Q: What does rVV10 give for CBr2O4 (Pna2_1)?
A: The average electron effective mass is 2.51 m_0.

Task: estimate the r²SCAN result for AgYSrSe3 (Cmcm) (+1.5% (100) biaxial strain).
Answer: average electron effective mass 0.68 m_0

Task: estimate the rev-vdW-DF2 result for ZnPbSSe (R3m) (under an applied pressure of 1 GPa).
Answer: average electron effective mass 0.59 m_0

Task: estimate the r²SCAN result for Na3PTe4 (Pmn21).
Answer: average electron effective mass 0.88 m_0

Task: estimate the vdW-DF2 result for ethylene glycol (C2H6O2).
Answer: average electron effective mass 1.54 m_0

Q: What does r²SCAN give for Mg2SrTe3 (P-3m1)?
A: The average electron effective mass is 0.29 m_0.

Task: estimate the r²SCAN result for Ga5InP2As4 (Pm) (+2.4% (001) biaxial strain).
Answer: average electron effective mass 0.05 m_0

Q: What does PBEsol+D3(BJ) give for AlGaZnS4 (I-4) (+1.2% (001) biaxial strain)?
A: The average electron effective mass is 0.24 m_0.

Q: What does HSE06 give for PdCaO3 (P6_3mc) (using the CaNiO3 cell parameters)?
A: The average electron effective mass is 1.26 m_0.

Q: What does GLLB-SC give for AlCuTe2 (I-42d) ([001] axis strained uniaxially by -0.75%)?
A: The average electron effective mass is 0.13 m_0.

Task: estimate the r²SCAN result for Y2OS2 (P4/nmm) (using the Bi2OS2 cell parameters).
Answer: average electron effective mass 0.41 m_0

Q: What does r2SCAN+D3(BJ) give for KSbBr4 (C2/m) (remark: doubtful)?
A: The average electron effective mass is 0.69 m_0.

Task: estimate the rSCAN result for AlPGeS (P3m1).
Answer: average electron effective mass 0.52 m_0

Task: estimate the HSE06+D3(BJ) result for C5H6N2O5 (P-1) (under an applied pressure of 1 GPa).
Answer: average electron effective mass 6.45 m_0

Task: estimate the r2SCAN+D3(BJ) result for C18H18Br2N2O2 (P-1) (at 2 GPa) (remark: doubtful).
Answer: average electron effective mass 3.04 m_0

Q: What does WC give for PbTe (P6_3mc) (using the HgTe cell parameters) (remark: doubtful: the gap is so narrow that the bands may be inverted)?
A: The average electron effective mass is 0.44 m_0.
Experiment gives unstrained PbTe (halite, Fm-3m) an electron mass of 0.21 m_e (density-of-states).